compound  space group  functional  result
TlIn3I2Br2  Pmm2  r²SCAN+rVV10, averaged at 300 K  mean hole effective mass m_h* 0.37 m_0
otavite (cadmium carbonate)  No. 167  a calculation of effective masses (r²SCAN on HSE06's structure, without spin-orbit coupling)  mean hole effective mass m_h* 1.88 m_0; electron density-of-states effective mass 0.68 m_0; effective electron mass m_n* in the direction of lowest mass 0.46 m_0; effective electron mass m_n* in the direction of largest mass 1.58 m_0; splitting between the lowest and next conduction bands at the conduction band minimum 1.52 eV; hole density-of-states effective mass 5.37 m_0
monoclinic Ga₃AsS₃  No. 7  r²SCAN, averaged at 300 K  mean hole effective mass m_h* 1.28 m_0
orthorhombic PdCs₂I₄Br₂  No. 44  r²SCAN+rVV10, averaged at 300 K  mean hole effective mass m_h* 1.333 m_0
CsBiO2  C2/c  r²SCAN, averaged at 300 K  mean hole effective mass m_h* 2.89 m_0
trigonal Tl₄As₂O₇  No. 164  r²SCAN, averaged at 300 K  mean hole effective mass m_h* 1.43 m_0
alpha-PbO2-type germania  -  r²SCAN, averaged at 300 K  mean hole effective mass m_h* 2.30 m_0
tetragonal SnBe₂S₄  No. 82  r²SCAN, averaged at 300 K  mean hole effective mass m_h* 1.02 m_0
trigonal GaSbCl  No. 164  r²SCAN+rVV10, averaged at 300 K  mean hole effective mass m_h* 0.49 m_0
trigonal Cd₂BaAs₂  No. 164  r²SCAN+rVV10, averaged at 300 K  mean hole effective mass m_h* 0.25 m_0
hexagonal SnMgYH  No. 187  r²SCAN, averaged at 300 K  mean hole effective mass m_h* 1.02 m_0
tetragonal PbCs₂I₂Br₂  No. 139  r²SCAN+rVV10, averaged at 300 K  mean hole effective mass m_h* 0.38 m_0